First-principles data

HSEsol gives CsCuZnTiS4 in P2 a calculated smallest direct gap of 2.46 eV, a calculated SOC-corrected band gap of 2.01 eV, a crystallographic density Dx of 3.37 g/cc and a signed distance to the hull of all other phases (positive above) of 82 meV per atom. r2SCAN+rVV10, from the optical spectrum gives Na3SnBi2 in Fmmm an ωp,intra of 3.35 eV. DFT-r2SCAN gives cubic DyLu3Hg4 in Im-3m a heat of formation of -0.54 eV atom⁻¹. DFT-r2SCAN gives rhombohedral AgNbO3 in R-3 a K0 of 108 GPa.